DFT results

argutite (GeO2), H_i center by r2SCAN → distance from the H atom to its nearest neighbour, O (charge +1) 1.01 Å
cubic Y2O3, H_i center by HSE06 → distance from the H atom to its nearest neighbour, O (charge +1) 0.99 Å
ceria (CeO2) (Fm-3m), interstitial H by r2SCAN → distance from the H atom to its nearest neighbour, O (charge +1) 0.96 Å, distance from the H atom to its nearest neighbour, O (charge 0) 0.98 Å
cubic La2O3, H_i center by DD-RSH-CAM (remark: this charge state isn't settled) → distance from the H atom to its nearest neighbour, O (charge +1) 0.96 Å, distance from the H atom to its nearest neighbour, La (charge -1) 2.44 Å
α-Ga2O3 (R-3c), H_i center by HSE06 → distance from the H atom to its nearest neighbour, O (charge +1) 1.00 Å
ZrO2 (P42/nmc), H_i center by DD-RSH-CAM → distance from the H atom to its nearest neighbour, O (charge +1) 0.99 Å, distance from the H atom to its nearest neighbour, Zr (charge -1) 2.06 Å